Simulation summary

Q: What does HSE06 + spin-orbit coupling give for p-type conduction in cubic ReTeS in F-43m?
A: The Seebeck coefficient at 600 K (doping 1e+18 per cm³) is 326 μV/K, the Seebeck coefficient at 600 K (doping 1e+19 per cm³) is 309 μV/K and the Seebeck coefficient at 600 K (doping 1e+20 per cm³) is 136 μV/K.

Task: estimate the HSE06 + spin-orbit coupling result for electrons in Tl2PbZrS4 in C2/c.
Answer: Seebeck coefficient at 600 K (doping 1e+18 per cm³) -450 μV/K, Seebeck coefficient at 600 K (doping 1e+19 per cm³) -257 μV/K and Seebeck coefficient at 600 K (doping 1e+20 per cm³) -103 μV/K

Task: estimate the HSE06 + spin-orbit coupling result for electrons in TlClO4 in Pnma.
Answer: Seebeck coefficient at 600 K (doping 1e+18 per cm³) -657 μV/K, Seebeck coefficient at 600 K (doping 1e+19 per cm³) -459 μV/K, Seebeck coefficient at 600 K (doping 1e+20 per cm³) -268 μV/K and Seebeck coefficient at 600 K (doping 1e+21 per cm³) -106 μV/K

Task: estimate the r2SCAN + spin-orbit coupling result for mobile electrons in tetragonal sodium tetrathiostannate in P-42_1c.
Answer: Seebeck coefficient at 600 K (doping 1e+18 per cm³) -454 μV/K, Seebeck coefficient at 600 K (doping 1e+19 per cm³) -261 μV/K and Seebeck coefficient at 600 K (doping 1e+20 per cm³) -99 μV/K

Q: What does r2SCAN + spin-orbit coupling give for mobile electrons in orthorhombic SnBrCl in Pnma?
A: The Seebeck coefficient at 600 K (doping 1e+18 per cm³) is -629 μV/K, the Seebeck coefficient at 600 K (doping 1e+19 per cm³) is -431 μV/K, the Seebeck coefficient at 600 K (doping 1e+20 per cm³) is -235 μV/K and the Seebeck coefficient at 600 K (doping 1e+21 per cm³) is -67 μV/K.

Q: What does r2SCAN + spin-orbit coupling give for mobile electrons in trigonal KNaSO4 in P-3m1?
A: The Seebeck coefficient at 600 K (doping 1e+18 per cm³) is -503 μV/K, the Seebeck coefficient at 600 K (doping 1e+19 per cm³) is -308 μV/K and the Seebeck coefficient at 600 K (doping 1e+20 per cm³) is -131 μV/K.

Task: estimate the r2SCAN + spin-orbit coupling result for p-type conduction in cubic ZnIr2S4 in Fd-3m (remark: The undoped crystal's own electrons and holes change the coefficient by 10 μV/K or more up to 10¹⁸ per cm³ at 900 K, and the second set's often at heavier doping and lower temperature too. Those values hang on the gap, and on giving electrons and holes the same relaxation time. r2SCAN usually makes a gap too narrow. HSE06 gives these bands a gap of 2.13 eV).
Answer: Seebeck coefficient at 600 K (doping 1e+18 per cm³) 793 μV/K, Seebeck coefficient at 600 K (doping 1e+19 per cm³) 595 μV/K, Seebeck coefficient at 600 K (doping 1e+20 per cm³) 396 μV/K and Seebeck coefficient at 600 K (doping 1e+21 per cm³) 196 μV/K

Q: What does r2SCAN + spin-orbit coupling give for mobile electrons in triclinic Sr4PdTi3O12 in P-1 (remark: The undoped crystal's own electrons and holes change the coefficient by 10 μV/K or more up to 10¹⁸ per cm³ at 900 K, and the second set's often at heavier doping and lower temperature too. Those values hang on the gap, and on giving electrons and holes the same relaxation time. r2SCAN usually makes a gap too narrow. HSE06 gives these bands a gap of 2.25 eV)?
A: The Seebeck coefficient at 600 K (doping 1e+18 per cm³) is -542 μV/K, the Seebeck coefficient at 600 K (doping 1e+19 per cm³) is -344 μV/K, the Seebeck coefficient at 600 K (doping 1e+20 per cm³) is -154 μV/K and the Seebeck coefficient at 600 K (doping 1e+21 per cm³) is -66 μV/K.

Task: estimate the r2SCAN + spin-orbit coupling result for p-type conduction in cubic thorium hexaboride in Pm-3m (remark: The undoped crystal's own electrons and holes change the coefficient by 10 μV/K or more up to 10²¹ per cm³ at 300 K, up to 10²¹ at 600 K and up to 10²¹ at 900 K, and the second set's often at heavier doping and lower temperature too. Those values, of which some even have their sign reversed, hang on the overlap, and on giving electrons and holes the same relaxation time. r2SCAN can close a real gap).
Answer: Seebeck coefficient at 600 K (doping 1e+18 per cm³) -2 μV/K, Seebeck coefficient at 600 K (doping 1e+19 per cm³) -2 μV/K, Seebeck coefficient at 600 K (doping 1e+20 per cm³) -2 μV/K and Seebeck coefficient at 600 K (doping 1e+21 per cm³) -2 μV/K

Q: What does HSE06 + spin-orbit coupling give for p-type conduction in orthorhombic sodium tellurate in Pbcn (remark: The holes are so heavy that they may hop rather than move in bands, which the calculation assumes)?
A: The Seebeck coefficient at 600 K (doping 1e+18 per cm³) is 784 μV/K, the Seebeck coefficient at 600 K (doping 1e+19 per cm³) is 586 μV/K, the Seebeck coefficient at 600 K (doping 1e+20 per cm³) is 388 μV/K and the Seebeck coefficient at 600 K (doping 1e+21 per cm³) is 195 μV/K.

Q: What does HSE06 + spin-orbit coupling give for mobile electrons in monoclinic La2ZnPtO6 in P2_1/c?
A: The Seebeck coefficient at 600 K (doping 1e+18 per cm³) is -686 μV/K, the Seebeck coefficient at 600 K (doping 1e+19 per cm³) is -487 μV/K, the Seebeck coefficient at 600 K (doping 1e+20 per cm³) is -292 μV/K and the Seebeck coefficient at 600 K (doping 1e+21 per cm³) is -118 μV/K.

Q: What does HSE06 + spin-orbit coupling give for p-type conduction in triclinic Sr2As6O11 in P1?
A: The Seebeck coefficient at 600 K (doping 1e+18 per cm³) is 694 μV/K, the Seebeck coefficient at 600 K (doping 1e+19 per cm³) is 496 μV/K, the Seebeck coefficient at 600 K (doping 1e+20 per cm³) is 299 μV/K and the Seebeck coefficient at 600 K (doping 1e+21 per cm³) is 111 μV/K.

Q: What does r2SCAN + spin-orbit coupling give for electrons in Sr2H3I in P-3m1?
A: The Seebeck coefficient at 600 K (doping 1e+18 per cm³) is -732 μV/K, the Seebeck coefficient at 600 K (doping 1e+19 per cm³) is -534 μV/K, the Seebeck coefficient at 600 K (doping 1e+20 per cm³) is -338 μV/K and the Seebeck coefficient at 600 K (doping 1e+21 per cm³) is -153 μV/K.

Q: What does r2SCAN + spin-orbit coupling give for p-type conduction in trigonal Ba3In2WO9 in P-3m1?
A: The Seebeck coefficient at 600 K (doping 1e+18 per cm³) is 802 μV/K, the Seebeck coefficient at 600 K (doping 1e+19 per cm³) is 603 μV/K, the Seebeck coefficient at 600 K (doping 1e+20 per cm³) is 406 μV/K and the Seebeck coefficient at 600 K (doping 1e+21 per cm³) is 210 μV/K.

Q: What does HSE06 + spin-orbit coupling give for mobile electrons in monoclinic Ca2InVO6 in P2_1/c?
A: The Seebeck coefficient at 600 K (doping 1e+18 per cm³) is -764 μV/K, the Seebeck coefficient at 600 K (doping 1e+19 per cm³) is -566 μV/K, the Seebeck coefficient at 600 K (doping 1e+20 per cm³) is -372 μV/K and the Seebeck coefficient at 600 K (doping 1e+21 per cm³) is -200 μV/K.

Task: estimate the HSE06 + spin-orbit coupling result for p-type conduction in monoclinic zirconium tetrafluoride in P2_1/c (remark: The holes are so heavy that they may hop rather than move in bands, which the calculation assumes).
Answer: Seebeck coefficient at 600 K (doping 1e+18 per cm³) 887 μV/K, Seebeck coefficient at 600 K (doping 1e+19 per cm³) 689 μV/K, Seebeck coefficient at 600 K (doping 1e+20 per cm³) 490 μV/K and Seebeck coefficient at 600 K (doping 1e+21 per cm³) 292 μV/K

Task: estimate the HSE06 + spin-orbit coupling result for mobile electrons in orthorhombic Sr3Al2N4 in Pnna.
Answer: Seebeck coefficient at 600 K (doping 1e+18 per cm³) -451 μV/K, Seebeck coefficient at 600 K (doping 1e+19 per cm³) -257 μV/K and Seebeck coefficient at 600 K (doping 1e+20 per cm³) -97 μV/K

Task: estimate the HSE06 + spin-orbit coupling result for p-type conduction in hexagonal RbZnBe3F9 in P-6c2 (remark: The holes are so heavy that they may hop rather than move in bands, which the calculation assumes).
Answer: Seebeck coefficient at 600 K (doping 1e+18 per cm³) 838 μV/K, Seebeck coefficient at 600 K (doping 1e+19 per cm³) 640 μV/K, Seebeck coefficient at 600 K (doping 1e+20 per cm³) 441 μV/K and Seebeck coefficient at 600 K (doping 1e+21 per cm³) 240 μV/K

Task: estimate the r2SCAN + spin-orbit coupling result for p-type conduction in monoclinic aluminum phosphate in P2_1.
Answer: Seebeck coefficient at 600 K (doping 1e+18 per cm³) 784 μV/K, Seebeck coefficient at 600 K (doping 1e+19 per cm³) 586 μV/K, Seebeck coefficient at 600 K (doping 1e+20 per cm³) 388 μV/K and Seebeck coefficient at 600 K (doping 1e+21 per cm³) 195 μV/K

Q: What does HSE06 + spin-orbit coupling give for mobile electrons in orthorhombic BaGaF5 in P2_12_12_1?
A: The Seebeck coefficient at 600 K (doping 1e+18 per cm³) is -509 μV/K, the Seebeck coefficient at 600 K (doping 1e+19 per cm³) is -313 μV/K and the Seebeck coefficient at 600 K (doping 1e+20 per cm³) is -136 μV/K.

Task: estimate the HSE06 + spin-orbit coupling result for electrons in Ag3AsO4 in P-43n.
Answer: Seebeck coefficient at 600 K (doping 1e+18 per cm³) -438 μV/K, Seebeck coefficient at 600 K (doping 1e+19 per cm³) -245 μV/K and Seebeck coefficient at 600 K (doping 1e+20 per cm³) -88 μV/K

Task: estimate the HSE06 + spin-orbit coupling result for p-type conduction in monoclinic Cu2HgSiTe2Se2 in C2.
Answer: Seebeck coefficient at 600 K (doping 1e+18 per cm³) 496 μV/K, Seebeck coefficient at 600 K (doping 1e+19 per cm³) 305 μV/K, Seebeck coefficient at 600 K (doping 1e+20 per cm³) 160 μV/K and Seebeck coefficient at 600 K (doping 1e+21 per cm³) 86 μV/K

Q: What does HSE06 + spin-orbit coupling give for mobile electrons in monoclinic BiTeSe3 in P2_1/m?
A: The Seebeck coefficient at 600 K (doping 1e+18 per cm³) is -1 μV/K, the Seebeck coefficient at 600 K (doping 1e+19 per cm³) is -1 μV/K, the Seebeck coefficient at 600 K (doping 1e+20 per cm³) is -1 μV/K and the Seebeck coefficient at 600 K (doping 1e+21 per cm³) is -4 μV/K.

Q: What does HSE06 + spin-orbit coupling give for mobile electrons in proustite silver thioarsenite?
A: The Seebeck coefficient at 600 K (doping 1e+18 per cm³) is -621 μV/K, the Seebeck coefficient at 600 K (doping 1e+19 per cm³) is -424 μV/K, the Seebeck coefficient at 600 K (doping 1e+20 per cm³) is -236 μV/K and the Seebeck coefficient at 600 K (doping 1e+21 per cm³) is -84 μV/K.